rhombohedral Sr2RbIO6 (R-3, no. 148) by HSE06 -> calculated direct band gap 4.92 eV, calculated band gap including spin-orbit coupling 4.56 eV, calculated SOC-corrected minimum direct gap 4.92 eV
orthorhombic RhCoCr (Cmcm, no. 63) by r2SCAN -> plasma frequency 2.41 eV, rms electron group velocity at E_F 1.81 ×10⁵ m/s, product of electrical resistivity ρ and carrier mean free path λ 17.0 ×10⁻¹⁶ Ω m², plasma frequency along the direction where it is lowest 2.12 eV, maximum plasma energy ħω_p 2.72 eV, product of resistivity and electron mean free path along the most favourable axis 13.3 ×10⁻¹⁶ Ω m²
monoclinic SrCaO4 (C2, no. 5) by r2SCAN -> electron DOS mass m_de 2.9 m₀, N_c at 300 K 1.3e+20 cm^-3, ΔE to next CB 1.02 eV, hole mass 1.9 m₀, hole density-of-states effective mass 2.2 m₀, hole effective density of states (Nv) at 300 K 8.2e+19 cm^-3
monoclinic Ga3InIr2Ca2 (Cm, no. 8) by r2SCAN -> cell volume per atom 20.0 Å3/atom